DFT results

* Sb2OSe2 (C2/m), scheme: MBD-FI, parts: layers: HSE06+MBD-FI (on r2SCAN+rVV10's structures) E_exf (HSE06+MBD-FI) 19.9 meV Å⁻²
* silicon monotelluride (Cmc21), scheme: MBD-FI, parts: layers: HSE06+MBD-FI (on r2SCAN+rVV10's structures) E_exf (HSE06+MBD-FI) 16.2 meV Å⁻²
* SiSeS (P21/c), scheme: MBD-FI, parts: layers: HSE06+MBD-FI E_exf (HSE06+MBD-FI) 9.0 meV Å⁻²
* lead monosulfide (Cmcm), scheme: MBD-FI, parts: layers: HSE06+MBD-FI (on r2SCAN+rVV10's structures) E_exf (HSE06+MBD-FI) 22.0 meV Å⁻²